Computed values

1. rutile titanium dioxide in P4$_2$/mnm, tungsten on the titanium site, charge +1, spin 1/2, about D2h symmetry, nucleus: O with 3 Ti at 1.94 to 1.99 Å, 3.49 Å from the atom with the most spin, mean of 4 alike: r2SCAN on HSE06 geometries (remark: in a test radical the isotropic part was over 25% off the all-electron value) isotropic ¹⁷O hyperfine coupling a -0.54 MHz, axial ¹⁷O hyperfine coupling b (A∥ = a + 2b) -0.16 MHz
2. monoclinic hafnium oxide, ruthenium on the hafnium site, charge +2, spin 1, about C1 symmetry, nucleus: O with 1 Ru at 2.02 Å and 3 Hf at 2.19 to 2.31 Å, 2.02 Å from the atom with the most spin: PBEsol on HSE06 geometries isotropic ¹⁷O hyperfine coupling a -1.93 MHz, axial ¹⁷O hyperfine coupling b (A∥ = a + 2b) 3.60 MHz, quadrupole coupling eQVzz/h of ¹⁷O -5.80 MHz, net spin on the atom (in its Voronoi cell) 0.068 electrons
3. alpha-alumina, gallium on the aluminum site, charge +1, spin 1/2, about C1 symmetry, nucleus: O with 4 Al at 1.89 to 2.08 Å, 2.4 Å from the atom with the most spin: PBEsol on HSE06 geometries isotropic ¹⁷O hyperfine coupling a -18.6 MHz, axial ¹⁷O hyperfine coupling b (A∥ = a + 2b) -41.6 MHz, quadrupole coupling eQVzz/h of ¹⁷O -2.66 MHz, net spin on the atom (in its Voronoi cell) 0.260 electrons
4. alpha-quartz GeO2 in P3121, vacancy of O, charge +1, spin 1/2, about C1 symmetry, nucleus: O with 2 Ge at 1.74 Å, 4.43 Å from the atom with the most spin: HSE06 (remark: this charge is never the stable one) isotropic ¹⁷O hyperfine coupling a -7.84 MHz, axial ¹⁷O hyperfine coupling b (A∥ = a + 2b) -1.02 MHz, quadrupole coupling eQVzz/h of ¹⁷O -7.70 MHz, field-gradient asymmetry η 0.55, net spin on the atom (in its Voronoi cell) 0.006 electrons, net s spin on the atom (in its PAW sphere) 0.001 electrons
5. wurtzite zinc oxide, aluminum on the zinc site adjacent to a zinc vacancy, charge +1, spin 1, about Cs symmetry, nucleus: O with 3 Zn at 2.00 to 2.01 Å, with the most spin, mean of 2 alike: HSE06 isotropic ¹⁷O hyperfine coupling a -27.0 MHz, axial ¹⁷O hyperfine coupling b (A∥ = a + 2b) -62.7 MHz, quadrupole coupling eQVzz/h of ¹⁷O -13.3 MHz, field-gradient asymmetry η 0.01, net spin on the atom (in its Voronoi cell) 0.859 electrons, net s spin on the atom (in its PAW sphere) 0.013 electrons
6. alpha-quartz silica in P3$_2$21, carbon on the oxygen site adjacent to an interstitial hydrogen atom, charge 0, spin 1/2, about C1 symmetry, nucleus: O with 2 Si at 1.61 to 1.62 Å, 2.85 Å from the atom with the most spin: PBEsol on HSE06 geometries isotropic ¹⁷O hyperfine coupling a -1.65 MHz, axial ¹⁷O hyperfine coupling b (A∥ = a + 2b) -4.24 MHz, quadrupole coupling eQVzz/h of ¹⁷O -4.89 MHz, net spin on the atom (in its Voronoi cell) 0.025 electrons
7. periclase (magnesium oxide), magnesium vacancy, charge +1, spin 3/2, about C2v symmetry, nucleus: O with 6 Mg at 2.07 to 2.14 Å, 2.94 Å from the atom with the most spin, mean of 8 alike: r2SCAN on HSE06 geometries (remark: HSE06, which gave the structure, may spread the hole too far; in a test radical the isotropic part was over 25% off the all-electron value) isotropic ¹⁷O hyperfine coupling a -1.27 MHz, axial ¹⁷O hyperfine coupling b (A∥ = a + 2b) -1.99 MHz
8. IGZO in P2/m, phosphorus on the oxygen site, Ga and Zn ordered in rows, charge 0, spin 1/2, on the O site with 2 Ga and 2 Zn at a mean 2.03 Å, about Cs symmetry, nucleus: O with 1 Zn at 1.97 Å and 3 In at 2.15 to 2.17 Å, 3.03 Å from the atom with the most spin: DD-PBE0 on HSE06 geometries (remark: this charge is never the stable one) isotropic ¹⁷O hyperfine coupling a -29.3 MHz, axial ¹⁷O hyperfine coupling b (A∥ = a + 2b) -6.98 MHz, quadrupole coupling eQVzz/h of ¹⁷O 1.23 MHz, net spin on the atom (in its Voronoi cell) 0.046 electrons
9. bixbyite indium oxide in Ia-3, yttrium on the indium site, charge +1, spin 1/2, on the In site with 6 O at a mean 2.19 Å, about C2 symmetry, nucleus: O with 3 In at 2.15 to 2.26 Å, with the most spin, mean of 2 alike: DD-PBE0 on HSE06 geometries isotropic ¹⁷O hyperfine coupling a -40.9 MHz, axial ¹⁷O hyperfine coupling b (A∥ = a + 2b) -72.9 MHz, quadrupole coupling eQVzz/h of ¹⁷O -7.45 MHz, net spin on the atom (in its Voronoi cell) 0.458 electrons
10. monoclinic zirconia, nitrogen on the oxygen site adjacent to an interstitial hydrogen atom, charge +1, spin 1/2, on the O site with 3 Zr at a mean 2.09 Å, about C1 symmetry, nucleus: O with 4 Zr at 2.17 to 2.32 Å and 1 H at 2.31 Å, 2.79 Å from the atom with the most spin: r2SCAN on HSE06 geometries (remark: this charge is never the stable one; in a test radical the isotropic part was over 25% off the all-electron value) isotropic ¹⁷O hyperfine coupling a -2.82 MHz, axial ¹⁷O hyperfine coupling b (A∥ = a + 2b) -2.03 MHz
11. ordered Hf$_{0.5}$Zr$_{0.5}$O$_2$ in Pc, germanium on the hafnium site, polar orthorhombic phase, Hf and Zr in alternate (001) planes, charge -1, spin 1/2, about C1 symmetry, nucleus: O with 2 Zr at 2.12 to 2.19 Å, 1 Hf at 2.20 Å and 1 Ge at 2.31 Å, 2.31 Å from the atom with the most spin: PBEsol on HSE06 geometries (remark: this charge is never the stable one) isotropic ¹⁷O hyperfine coupling a -66.4 MHz, axial ¹⁷O hyperfine coupling b (A∥ = a + 2b) -12.6 MHz, quadrupole coupling eQVzz/h of ¹⁷O 1.12 MHz, net spin on the atom (in its Voronoi cell) 0.093 electrons